Crystal, Symmetry, Case, Method, Remark, Result
CrNiF6, R-3, -, DFT (r2SCAN), -, calculated E_gap 0.3 eV
MgSiPSb, Cc, -, DFT (r2SCAN), doubtful, mean high-frequency relative permittivity 9.791; n_∞ (orientational average) 3.129
InGa2As3, C222_1, -, DFT (r2SCAN), -, lowest optical-branch frequency at the BZ center (negative for an imaginary mode) 58.55 1/cm; Tr(κ_L)/3 at room temperature 18.19 W m-1 K-1; average κ_L at room temperature (isotopically pure) 18.31 W m-1 K-1
Hf2ZrN, Immm, -, hybrid DFT (HSE06), -, enthalpy of formation -0.9 eV per atom
BaPtZnIn, Cm, -, DFT (r2SCAN), -, lattice parameter a 7.804 Å; b-axis lattice constant 4.506 Å; c-axis lattice parameter 6.600 Å; crystal density 7.981 g/cc; average nearest-neighbor distance ⟨d_NN⟩ 2.884 Å; mean interatomic distance between zinc and its 6 nearest neighbouring atoms 2.723 Å
CaGa2S2Te2, C2, -, r2SCAN+D3(BJ)-ATM, -, calculated minimum direct band gap 2.847 eV
Ag2CaSnCl6, R3, on the lattice of Ag2PbSnCl6, hybrid DFT (HSE06), -, calculated E_gap 4.4 eV
Ca2Pt3Cu, R-3m, -, hybrid DFT (HSE06), -, calculated E_gap 0.0 eV
RbAgH2Br4, I222, -, r2SCAN+D3(BJ), doubtful, hole eff. mass (directional harmonic avg.) 1.956 m_0
PdGeTe4, P2/m, -, DFT (r2SCAN), -, N(E) within ~0.2 eV of E_F 0.496 states/eV per atom
RbPN2, Fd-3m, -, MN12-SX, -, calculated E_gap 4.6 eV
N, P63/mmc, at 1 GPa, PBEsol+D3(BJ), -, volume 17 A^3/atom
VRh7, Fm-3m, -, DFT-LDA, -, volume 13 A^3/atom
MgInAlSeS3, P1, -, hybrid DFT (HSE06), -, calculated E_gap 3.3 eV
ordered PbGe0.5Si3.5, R3m, -, SevenNet-0 (machine-learned potential), doubtful: it relaxed to a cell whose proportions differ from the given one's by over 8%; without LO-TO splitting, highest Γ-point phonon frequency 423 1/cm
Rb4AuCl3, Pm-3m, -, DFT (r2SCAN), -, hole eff. mass (directional harmonic avg.) 1.096 m_0
MnAu5, P-62m, at 3 GPa, DFT (PBEsol), without LO-TO splitting, highest Γ-point phonon frequency 180 1/cm
RbAgH2I4, I222, -, optB88-vdW, without LO-TO splitting, highest Γ-point phonon frequency 658 1/cm
Ag3Cd2BiO6, C2/m, -2% biaxial strain in the (010) plane, hybrid DFT (HSE06), doubtful, calculated minimum direct band gap 0.944 eV
Nb2WSi6, C222, -, PBEsol+DMFT, -, largest persistent d-electron local moment in the paramagnet 0.083 μ_B; largest equal-time local magnetic moment of any d shell 1.708 μ_B; mass enhancement m*/m 1.047
Pb2SeTe, R-3m, +3% biaxial strain in the (0001) plane, optB88-vdW, -, "total energy per atom referenced to zero strain 10.97 meV/atom; average in-plane normal stress (+ tensile, − compressive) 1.679 GPa"
SrCa2O3, Immm, -, r2SCAN+D4, -, volume 16 A^3/atom
ordered Zr0.25Ti0.75Si, Cm, -1% uniaxial strain along [100], WC, -, volume 15 A^3/atom
HfZr2C3, P3m1, -1.6% biaxial strain in the (0001) plane, hybrid DFT (HSE06), -, volume 16 A^3/atom